Rh5TlAl4 (P4/mmm), +1.2% shear strain between [100] and [001] / r²SCAN / DOS near EF (about ±0.2 eV): 0.256 states/eV per atom / E(ε) − E(0): 0.257 meV atom⁻¹ / shearing stress (τ): 0.501 GPa
La2Ni2SnSiN2 (P4mm) / r2SCAN-L / DOS near EF (about ±0.2 eV): 0.474 states/eV per atom
Ti5WRu4 (P4/mmm) / vdW-DF3-opt2 / DOS near EF (about ±0.2 eV): 0.481 states/eV per atom
GaB2N2Sb (Fmm2) / vdW-DF2 / DOS near EF (about ±0.2 eV): 0.211 states/eV per atom
intermetallic MgCo4Ga3 (P4/mmm) / HSE / DOS near EF (about ±0.2 eV): 0.175 states/eV per atom / G_VRH: 114.3 GPa / isotropic Young's modulus in the Voigt–Reuss–Hill (VRH) scheme: 282.3 GPa / single-crystal elastic constant C11: 339.7 GPa / single-crystal elastic constant C12: 83.22 GPa / single-crystal elastic constant C13: 112.7 GPa
intermetallic WZnAl2 (I-4m2) / BEEF-vdW / DOS near EF (about ±0.2 eV): 0.147 states/eV per atom / G_VRH: 103.6 GPa / isotropic Young's modulus in the Voigt–Reuss–Hill (VRH) scheme: 251.6 GPa / single-crystal elastic constant C11: 256.7 GPa / single-crystal elastic constant C12: 124.2 GPa / single-crystal elastic constant C13: 68.60 GPa
Sn2GeSi (R3m) / HSE / DOS near EF (about ±0.2 eV): 0.038 states/eV per atom
Al3SbAs2 (P-3m1) / OFR2 / DOS near EF (about ±0.2 eV): 0.323 states/eV per atom
Eu2O2Se (P-3m1), +4.5% uniaxial strain along [11-20] / GGA-PBEsol / DOS near EF (about ±0.2 eV): 1.931 states/eV per atom / electron spin polarization in an energy window around EF: 98.47 % / maximum local spin moment: 6.119 Bohr magnetons / E(ε) − E(0): 10.86 meV atom⁻¹ / uniaxial tensile stress (negative in compression): 4.359 GPa
lithium scandium ruthenium oxide (Li2ScRuO6) (Fm-3m) / LDA / DOS near EF (about ±0.2 eV): 0.298 states/eV per atom
intermetallic CrMn2Pt (Fm-3m), on the lattice of CrMn2Co / vdW-DF-C09 (remark: doubtful) / DOS near EF (about ±0.2 eV): 1.161 states/eV per atom / average Fermi velocity: 2.066 10⁵ m/s / electron spin polarization in an energy window around EF: 13.48 % / maximum local spin moment: 3.118 Bohr magnetons
intermetallic MnNi2Ga (P4/mmm) / r²SCAN (remark: doubtful: it relaxed to a cell whose proportions differ from the given one's by over 8%) / DOS near EF (about ±0.2 eV): 0.339 states/eV per atom / average Fermi velocity: 5.617 10⁵ m/s / electron spin polarization in an energy window around EF: -20.92 % / maximum local spin moment: 3.747 Bohr magnetons / orbital magnetic moment of the most magnetic element: 0.011 Bohr magnetons [experiment: MnNi2Ga (Fm-3m): ordered moment 3.05 μB (for Mn, 220 K, powder neutron diffraction)]
TiCo5 (Cm), +0.75% biaxial strain in the (010) plane / r²SCAN (remark: doubtful) / DOS near EF (about ±0.2 eV): 0.915 states/eV per atom / electron spin polarization in an energy window around EF: -42.00 % / maximum local spin moment: 1.670 Bohr magnetons
strontium palladium copper germanide (SrPdCuGe2) (I-4m2) / r²SCAN / DOS near EF (about ±0.2 eV): 0.450 states/eV per atom
CrFePt6 (P4/mmm), +1.6% biaxial strain in the (110) plane / GGA-PBEsol / DOS near EF (about ±0.2 eV): 1.255 states/eV per atom / electron spin polarization in an energy window around EF: 28.06 % / maximum local spin moment: 3.260 Bohr magnetons / E(ε) − E(0): 6.882 meV atom⁻¹ / average in-plane normal stress (+ tensile, − compressive): 4.694 GPa
titanium molybdenum silicide (Ti3MoSi4) (Pm), -4.5% biaxial strain in the (001) plane / GGA-PBEsol / DOS near EF (about ±0.2 eV): 0.578 states/eV per atom / E(ε) − E(0): 57.28 meV atom⁻¹ / average in-plane normal stress (+ tensile, − compressive): -13.80 GPa